Calculated properties

formula; system; theory; remark; mass-weighted displacement ΔQ between charge states +3 and +2 [amu^½ Å]; largest atom displacement on changing charge state, +3/+2 [Å]
α-Al2O3; interstitial tungsten atom, total magnetic moment 1 μB for q = +3 and 2 μB for q = +2, metastable configuration at q = +3; HSE06; "one charge is never the lowest (negative U); the same atoms are lower as another defect"; 0.97; 0.09